First-principles data

amorphous InGaZnO4 cooled from the melt at 3 K/ps, O atom (neighbours Ga at 1.88 Å (which has 4 O), Ga at 1.90 Å (5 O), In at 2.10 Å (5 O)), non-defective cell, melt-quench realization 5
functional: r2SCAN ΔSCF
remark: not checked against measurements; a learned potential made the glass
O 1s core-level shift (CLS) from the mean O binding energy in the pristine film: 0.18 eV